Simulation summary

a-InGaZnO (In:Ga:Zn = 2:1:3), hydroxyl's O at interstitial H (charge +1) by r2SCAN with half a core hole (remark: such values missed their lab check; a learned potential made the glass; some sites include a lasting rearrangement of the glass) -> mean shift of the O K-edge absorption onset relative to the same atom in the defect-free structure (29 sites) 1.98 eV, shift of the O K-edge absorption threshold with respect to the same atom in the absence of the defect, minimum across 29 sites 1.07 eV, defect-induced shift of the O K-edge XAS onset for the same atom (highest of 29 sites) 2.87 eV, 1σ spread in the O K-edge onset shift across 29 sites 0.38 eV, O K-edge onset shift relative to the same atom without the defect, averaged over the 8 sites bonded to 2 In and 1 Zn 1.90 eV, mean O K-edge threshold shift with respect to the defect-free structure at the same site, 3 sites bonded to 3 In 2.18 eV
a-InGaZnO (In:Ga:Zn = 2:3:1), O atom (of a hydroxyl; neighbours Ga at 2.01 Å (which has 5 O), In at 2.18 Å (6 O), In at 2.38 Å (6 O); H at 0.972 Å; 0.97 Å from the defect) at interstitial H (charge +1; as a hydroxyl; nearest metals Ga at 2.5 Å, In at 2.6 Å, In at 2.8 Å, In at 2.8 Å and In at 3.1 Å) by r2SCAN with a full core hole (remark: such values missed their lab check; a learned potential made the glass) -> E_onset(with defect) − E_onset(without defect) for the same atom's O K-edge absorption 2.19 eV, O K-edge XANES centroid shift (same atom, with defect minus without) 0.86 eV